Simulation summary

SSe7Zr4 in #160 was studied in GFN1-xTB (tight binding), where its Debye temperature from elastic wave velocities equals 188.0 K.
An ultrathin sheet of CdCl2-type Cl2Co (2 layers) was studied in r2SCAN+rVV10, where its ionisation energy equals 6.90 eV.
Within MS0, H4INaO2 in #2 is found to have a theoretical largest Eg near the Fermi energy of 4.394 eV and a theoretical E_LUMO − E_HOMO of 4.394 eV.
Within PET-MAD-S 1.6 (machine-learned potential), a neutral Zr-on-Ru antisite (14-fold site) in ZrV4Ru5 in P4/mmm (40-atom cell, from the pure elements) is found to have a ΔEf of 0.83 eV.